Calculated properties

Within LDA, the (110) face of Ca-Ru-Ga compound CaRu2Ga3 (space group Cmcm, orthorhombic) (12.1-Å-thick slab) is found to have a work function of 3.7 eV.

Within TM, the (10-10) surface of ZrNb2CN2 (space group P-3m1) (5.5 Å film) (remark: doubtful: it includes the strain energy of another functional's geometry) is found to have a surface energy σ of 2.8 J m⁻².

Within PET-OMAD-S+D3(BJ) (machine-learned potential), a neutral As vacancy (next to 3 Ga and 1 In) in In6GaAs2Sb5 (space group Cm) (42-atom cell, from the pure elements) is found to have an E_f of 1.7 eV.

The (110) surface of Ca3Zn2Ge4 (space group C2/m) (11.7 Å film) was studied in r2SCAN, where its work function equals 3.2 eV.